Calculations on NdGa [Cmcm] with PBEsol yield a mean surface energy of the equilibrium morphology of 0.94 J/m2, a surface area fraction of the dominant form on the equilibrium crystal shape of 44 %, a flatness of the Wulff construction of 1.32, an elongation of the crystal's equilibrium form of 1.06, a sphericity of the Wulff shape of 0.89 and an E_form (5 nm NP) of -0.399 eV/atom.
Calculations on orthorhombic SrZnGe₂ [Cmcm] with r²SCAN+rVV10 yield a mean surface energy of the equilibrium morphology of 0.70 J/m2, a flatness of the Wulff construction of 1.164, an elongation of the crystal's equilibrium form of 1.04, a sphericity of the Wulff shape of 0.94 and an E_form (5 nm NP) of -0.331 eV/atom.
With r2SCAN, we obtain for TiVB4 [Immm] a mean surface energy of the equilibrium morphology of 2.716 J/m2, a flatness of the Wulff construction of 1.07, an elongation of the crystal's equilibrium form of 1.01, a sphericity of the Wulff shape of 0.90 and an E_form (5 nm NP) of -0.754 eV/atom.
With r²SCAN+rVV10, we obtain for tetragonal IrCuAl₂ [P4/mmm] a mean surface energy of the equilibrium morphology of 1.77 J/m2, a flatness of the Wulff construction of 1.096, an elongation of the crystal's equilibrium form of 1, a sphericity of the Wulff shape of 0.92 and an E_form (5 nm NP) of -0.429 eV/atom.
With r2SCAN, we obtain for B2 FeCo a mean surface energy of the equilibrium morphology of 2.782 J/m2, a flatness of the Wulff construction of 1, an elongation of the crystal's equilibrium form of 1, a sphericity of the Wulff shape of 0.96 and an E_form (5 nm NP) of 0.028 eV/atom.
With r2SCAN, we obtain for HfZr3N2 [Amm2] a mean surface energy of the equilibrium morphology of 2.10 J/m2, a flatness of the Wulff construction of 1.001, an elongation of the crystal's equilibrium form of 1.05, a sphericity of the Wulff shape of 0.94 and an E_form (5 nm NP) of -1.107 eV/atom.
With r²SCAN+rVV10, we obtain for hexagonal ZrNbGa [P6₃/mmc] a mean surface energy of the equilibrium morphology of 2.362 J/m2, a surface area fraction of the dominant form on the equilibrium crystal shape of 44 %, a flatness of the Wulff construction of 1, an elongation of the crystal's equilibrium form of 1.01, a sphericity of the Wulff shape of 0.97 and an E_form (5 nm NP) of -0.130 eV/atom.
Calculations on monoclinic HfTi₅C₃ [C2/m] with r2SCAN yield a mean surface energy of the equilibrium morphology of 2.155 J/m2, a flatness of the Wulff construction of 1.01, an elongation of the crystal's equilibrium form of 1, a sphericity of the Wulff shape of 0.87 and an E_form (5 nm NP) of -0.482 eV/atom.
Calculations on tetragonal KAuO [I4/mmm] with r2SCAN yield a mean surface energy of the equilibrium morphology of 0.28 J/m2, a surface area fraction of the dominant form on the equilibrium crystal shape of 69 %, a flatness of the Wulff construction of 1, an elongation of the crystal's equilibrium form of 1.15, a sphericity of the Wulff shape of 0.812 and an E_form (5 nm NP) of -0.903 eV/atom.
With r2SCAN, we obtain for hexagonal Nb₄GaC₂ [P6₃/mmc] a mean surface energy of the equilibrium morphology of 2.55 J/m2, a surface area fraction of the dominant form on the equilibrium crystal shape of 32 %, a flatness of the Wulff construction of 1, an elongation of the crystal's equilibrium form of 1.09, a sphericity of the Wulff shape of 0.94 and an E_form (5 nm NP) of -0.317 eV/atom.
Calculations on tetragonal Ba₂Zn₅Ge₃ [P4mm] with r²SCAN+rVV10 yield a mean surface energy of the equilibrium morphology of 0.92 J/m2, a surface area fraction of the dominant form on the equilibrium crystal shape of 38 %, a flatness of the Wulff construction of 1.104, an elongation of the crystal's equilibrium form of 1, a sphericity of the Wulff shape of 0.96 and an E_form (5 nm NP) of -0.267 eV/atom.
With r2SCAN, we obtain for orthorhombic Ta₃GaSi [Pmc2₁] a mean surface energy of the equilibrium morphology of 2.46 J/m2, a flatness of the Wulff construction of 1.02, an elongation of the crystal's equilibrium form of 1, a sphericity of the Wulff shape of 0.96 and an E_form (5 nm NP) of -0.208 eV/atom.
Calculations on In2W3O12 [Pbcn] with PBEsol yield a mean surface energy of the equilibrium morphology of 0.50 J/m2, a surface area fraction of the dominant form on the equilibrium crystal shape of 35 %, a flatness of the Wulff construction of 1.262, an elongation of the crystal's equilibrium form of 1.05, a sphericity of the Wulff shape of 0.89 and an E_form (5 nm NP) of -1.928 eV/atom.
With r²SCAN+rVV10, we obtain for tetragonal ScAsTe [P4/nmm] a mean surface energy of the equilibrium morphology of 0.57 J/m2, a surface area fraction of the dominant form on the equilibrium crystal shape of 45 %, a flatness of the Wulff construction of 1.98, an elongation of the crystal's equilibrium form of 1, a sphericity of the Wulff shape of 0.85 and an E_form (5 nm NP) of -1.008 eV/atom.
With r²SCAN+rVV10, we obtain for orthorhombic Cu₂HgSiSe₃S [Pmn2₁] a mean surface energy of the equilibrium morphology of 0.43 J/m2, a surface area fraction of the dominant form on the equilibrium crystal shape of 36 %, a flatness of the Wulff construction of 1.48 and an E_form (5 nm NP) of -0.299 eV/atom.
With r2SCAN, we obtain for tetragonal MnCo₂Ga₈ [P4/mmm] (remark: with most of the surface rearranged) a mean surface energy of the equilibrium morphology of 0.77 J/m2 and an elongation of the crystal's equilibrium form of 1.
With r²SCAN+rVV10, we obtain for ThSc2Co [Cmcm] a mean surface energy of the equilibrium morphology of 1.421 J/m2, a surface area fraction of the dominant form on the equilibrium crystal shape of 22 %, a flatness of the Wulff construction of 1.08, an elongation of the crystal's equilibrium form of 1.14, a sphericity of the Wulff shape of 0.94 and an E_form (5 nm NP) of 0.144 eV/atom.
With r2SCAN, we obtain for orthorhombic Mn₂Pt₅Ge [Cmmm] a mean surface energy of the equilibrium morphology of 1.58 J/m2, a flatness of the Wulff construction of 1.008, an elongation of the crystal's equilibrium form of 1.02, a sphericity of the Wulff shape of 0.92 and an E_form (5 nm NP) of -0.385 eV/atom.
With r2SCAN, we obtain for ScHf3Si4 [Pm] a mean surface energy of the equilibrium morphology of 1.673 J/m2, a flatness of the Wulff construction of 1.07, an elongation of the crystal's equilibrium form of 1.12, a sphericity of the Wulff shape of 0.90 and an E_form (5 nm NP) of -0.614 eV/atom.
Calculations on monoclinic Sc₄GeS₃ [C2/m] with r²SCAN+rVV10 yield a mean surface energy of the equilibrium morphology of 0.861 J/m2, a flatness of the Wulff construction of 1, an elongation of the crystal's equilibrium form of 1.04, a sphericity of the Wulff shape of 0.81 and an E_form (5 nm NP) of -1.734 eV/atom.
Calculations on rhombohedral Zr₆ZnN [R-3] with r2SCAN yield a mean surface energy of the equilibrium morphology of 1.638 J/m2, a surface area fraction of the dominant form on the equilibrium crystal shape of 43 %, a flatness of the Wulff construction of 1.06, an elongation of the crystal's equilibrium form of 1, a sphericity of the Wulff shape of 0.95 and an E_form (5 nm NP) of -0.233 eV/atom.
Calculations on orthorhombic Ba₂ThO₄ [Pbca] with r2SCAN yield a mean surface energy of the equilibrium morphology of 0.70 J/m2, a surface area fraction of the dominant form on the equilibrium crystal shape of 36 %, a flatness of the Wulff construction of 1.145, an elongation of the crystal's equilibrium form of 1.05, a sphericity of the Wulff shape of 0.88 and an E_form (5 nm NP) of -3.252 eV/atom.
With r2SCAN, we obtain for B2 CoGa [Pm-3m] a mean surface energy of the equilibrium morphology of 1.602 J/m2, a flatness of the Wulff construction of 1, an elongation of the crystal's equilibrium form of 1, a sphericity of the Wulff shape of 0.91 and an E_form (5 nm NP) of -0.035 eV/atom.
With r2SCAN, we obtain for monoclinic Zr₃ON [C2/m] a mean surface energy of the equilibrium morphology of 1.57 J/m2, a surface area fraction of the dominant form on the equilibrium crystal shape of 47 %, a flatness of the Wulff construction of 1.11, an elongation of the crystal's equilibrium form of 1.03, a sphericity of the Wulff shape of 0.89 and an E_form (5 nm NP) of -1.709 eV/atom.